formula	space group	theory	remark	result
triclinic La1 Mg1 N3	P$\bar{1}$, triclinic	r²SCAN	-	R(450 nm) 24 %; R(550 nm) 16 %; R(633 nm) 17 %; R(650 nm) 21 %
ScRuRhGa	Pmmm	r²SCAN	-	R(450 nm) 46 %; R(550 nm) 47 %; R(633 nm) 45 %; R(650 nm) 44 %
rhombohedral Ca1 Ga2 O6 Sn1	R3, rhombohedral	r²SCAN	-	B/G ratio 2.33; longitudinal sound velocity 6.65 km s⁻¹; shear wave velocity 3.48 km s⁻¹; mean acoustic wave velocity 3.89 km s⁻¹; T$_{D}$ 518 K; minimum lattice thermal conductivity 1.5 W m⁻¹ K⁻¹
tetragonal Ba3 Br1 In1 Se4	I4/mcm, tetragonal	r²SCAN+rVV10 shifted to the HSE06 gap	-	index of refraction at 589 nm for light polarized perpendicular to the c-axis 2.40; refractive index n in the crystallographic c direction at λ = 589 nm 2.47
triclinic As6 Cd2 Ce3	P$\bar{1}$, triclinic	r²SCAN	-	DOS at the Fermi level 0.24 per eV per atom
monoclinic As2 Hg1	C2/m, monoclinic	r²SCAN+rVV10	metallic, and in good metals electrons carry most of the heat	B/G ratio 2.35; longitudinal sound velocity 2.74 km s⁻¹; shear wave velocity 1.43 km s⁻¹; mean acoustic wave velocity 1.60 km s⁻¹; T$_{D}$ 165 K; minimum lattice thermal conductivity 0.37 W m⁻¹ K⁻¹
tetragonal Au2 In1 Ni2	P4/mbm, tetragonal	r²SCAN	-	Bader partial charge averaged over Ni sites 0.09 e; Bader partial charge averaged over Au sites -0.46 e; Bader partial charge averaged over In sites 0.73 e
tetragonal P2 Pd7 Sn1	I4/mmm, tetragonal	r²SCAN	-	unscreened Drude plasma energy 4.39 eV; minimum unscreened ħω_p over polarizations 3.43 eV; lowest bulk plasmon energy 16.19 eV; plasmonic quality factor −ε$_{1}$/ε$_{2}$ at 633 nm 0.32; solar-weighted absorptance of an optically thick sample 40 %; T$_{vis}$ of a 10 nm film 29 %
rhombohedral Cs2 Np3 Pb1 S8	R3m, rhombohedral	r²SCAN+rVV10	-	atomic volume 33.9 Å³ per atom
TaNi2	I4/mmm	r²SCAN	-	CIELAB lightness 77; CIELAB a* 1; CIELAB b* -6; chroma in the CIE L*a*b* colour space 6
orthorhombic F11 Hf2 Sn1	Ibam, orthorhombic	r²SCAN	-	principal component of the electric field gradient at the hafnium site -13.8 ×10²¹ V/m²; Hf quadrupolar asymmetry parameter η$_{Q}$ 0.53; Hf quadrupolar coupling magnitude 1124 MHz; highest nuclear quadrupole resonance frequency of hafnium 234 MHz; principal component of the electric field gradient at the tin site 3.72 ×10²¹ V/m²; Sn quadrupolar asymmetry parameter η$_{Q}$ 0.16
tetragonal Au2 Y1 Zn4	P4$_{2}$/mnm, tetragonal	r²SCAN	-	atomic volume 17.6 Å³ per atom
orthorhombic Ca5 Sr1	Pmmn, orthorhombic	r²SCAN	-	average volume of strontium atoms by Bader partitioning 33.0 Å³; average volume of calcium atoms by Bader partitioning 47.4 Å³
orthorhombic B6 Er2 Ni3	Cmmm, orthorhombic	r²SCAN	-	Bader partial charge averaged over Er sites 1.75 e; Bader partial charge averaged over Ni sites -0.14 e; Bader partial charge averaged over B sites -0.51 e
orthorhombic La3 Ni9 Si2	Immm, orthorhombic	r²SCAN	-	ε$_{2}$^inter(0.5 eV) 64; ε$_{2}$^inter(0.75 eV) 49; ε$_{2}$^inter(1 eV) 43; ε$_{2}$^inter(1.25 eV) 35; ε$_{2}$^inter(1.5 eV) 31; ε$_{2}$^inter(2 eV) 22
trigonal Se3 Te1 W2	P3m1, trigonal	r²SCAN+rVV10	-	energy above the hull (EAH) 32 meV atom⁻¹; cohesive energy per atom 5.02 eV atom⁻¹; ρ 9.29 g/cm^3; DFT+SOC formation energy -0.431 eV atom⁻¹
orthorhombic Ca2 Ga5 Ir3	Ibam, orthorhombic	r²SCAN	-	shear modulus of elasticity 47.5 GPa; Young's modulus E 126 GPa; Poisson's ratio ν 0.32; ρ 9.26 g/cm^3; bulk modulus 117 GPa; A$_{U}$ 0.15
rhombohedral Ag2 Al7 Ca2 La1	R$\bar{3}$m, rhombohedral	r²SCAN	-	Ca 3d projected DOS at the Fermi level (states/eV per Ca atom) 0.43; La 5d projected DOS at the Fermi level (states/eV per La atom) 0.70; La 4f projected DOS at the Fermi level (states/eV per La atom) 0.086; Ag 4d projected DOS at the Fermi level (states/eV per Ag atom) 0.048; Al 3p projected DOS at the Fermi level (states/eV per Al atom) 0.30
Sr2CoNbO6	Fm-3m	r²SCAN + spin-orbit coupling	-	r2SCAN-calculated gap including spin-orbit effects 1.52 eV
tetragonal Nb1 Ni4 P4 V4	I4/m, tetragonal	r²SCAN	-	elastic stiffness constant C$_{11}$ 360 GPa; elastic stiffness constant C$_{12}$ 128 GPa; elastic stiffness constant C$_{13}$ 145 GPa; elastic stiffness constant C$_{33}$ 339 GPa; elastic stiffness constant C$_{44}$ 119 GPa; elastic stiffness constant C$_{66}$ 107 GPa
monoclinic Ba4 Ca1 Cu2 F28 Fe4	C2, monoclinic	r²SCAN+U	-	electron occupation of the 5p subshell per barium atom 6.0; band center ε_5p − E$_{VBM}$ of occupied Ba states -9.60 eV; electron occupation of the 3d subshell per copper atom 8.8; band center ε_3d − E$_{VBM}$ of occupied Cu states -4.82 eV; electron occupation of the 3d subshell per iron atom 5.5; band center ε_3d − E$_{VBM}$ of occupied Fe states -5.45 eV
monoclinic Mo2 Pd3 Pt2	C2/m, monoclinic	r²SCAN	-	DOS at the Fermi level 0.69 per eV per atom
hexagonal N2 Sn1 Y3	P6$_{3}$/mmc, hexagonal	r²SCAN	-	Bader partial charge averaged over Y sites 1.75 e; Bader partial charge averaged over Sn sites -1.21 e; Bader partial charge averaged over N sites -2.02 e
monoclinic Bi1 Ge2 La6 Se3	C2/m, monoclinic	r²SCAN+rVV10	-	normalized first moment of the occupied Ge 4p projected density of states about E$_{F}$ -1.20 eV; electron occupation of the 6s subshell per bismuth atom 1.5; normalized first moment of the occupied Bi 6s projected density of states about E$_{F}$ -10.62 eV; electron occupation of the 6p subshell per bismuth atom 3.6; normalized first moment of the occupied Bi 6p projected density of states about E$_{F}$ -2.05 eV; electron occupation of the 4p subshell per selenium atom 4.6